First-principles data

We ran r2SCAN+D4 on rhombohedral BiSbTe3 [R3m, #160] (remark: doubtful: it includes the strain energy of another functional's geometry) and found that its formation energy is -0.19 eV/atom.

We ran HSE06@PBE on the (010) surface of AlB2N3 [Cm] (6.6 Å film) and found that its calculated band gap is 3.42 eV.

We ran MACE-MPA-0 (machine-learned potential) on orthorhombic ordered CdS0.8Se0.2 [Imm2, #44] and found that its volume is 27.0 Å³/atom.

We ran DFT (LDA) on Ni3Zn2Sn2 [C2/m] and found that its formation energy is -0.10 eV/atom.

We ran DFT-PBEsol on neutral Na(As) in hexagonal Na3As [P63/mmc, #194] (24-atom cell) (remark: doubtful) and found that its net spin moment of the cell is 0.222 μB and its largest spin moment on one atom is 0.006 μB.

When the (11-20) surface of 2H-CuInO2 (8.3 Å film) is calculated with DFT-PBEsol, the surface energy is 0.95 J/m2.

When monoclinic NbMoSe4 [Cm, #8] is calculated with DFT (LDA), the density of states within about 0.2 eV of the Fermi level is 0.558 states/eV per atom.

When Sn2GeSiO8 [C2/m] is calculated with RPBE, the electron effective mass is 0.20 m_e.

We ran DFT-PBEsol on monoclinic Na5InSe2S2 [P21, #4] and found that its electron effective mass is 0.23 m_e.

We ran DFT-r2SCAN on a neutral Mg vacancy (site 1 of 2) in Mg4GeSiO8 [P3m1] (28-atom cell) and found that its calculated widest gap near the Fermi level is 4.277 eV and its calculated gap between filled and empty levels is 0.000 eV.

We ran MACE-MPA-0 (machine-learned potential) on triclinic Cd2Mg3ZnO6 [P1, #1] and found that its formation energy is -2.00 eV/atom.

We ran DFT (LDA) on the (11-20) surface of rhombohedral GeC [R-3m, #166] (16.3 Å film) and found that its work function is 4.71 eV.

When the (11-20) surface of AgRu [P-6m2] (6.7 Å film) is calculated with RPBE, the work function is 4.20 eV.

We ran DFT-r2SCAN on Zn2Sn2As3P [C2] and found that its hole mass (harmonic mean over directions) is 0.105 m_e, its highest zone-centre vibration of the computed cell is 322.3 cm⁻¹ and its energy of mixing from ZnSnAs2 and ZnSnP2 in the I-42d structure is 2.253 meV/atom.

We ran PBE+D3(BJ) on the (11-20) surface of trigonal Ga2NAs [P3m1, #156] (5.4 Å film) (remark: doubtful: it includes the strain energy of another functional's geometry) and found that its surface energy is 0.69 J/m2.

When the (010) surface of Pb3S2Se [Immm] (12.0 Å film) is calculated with HSEsol, the ionization potential is 4.81 eV.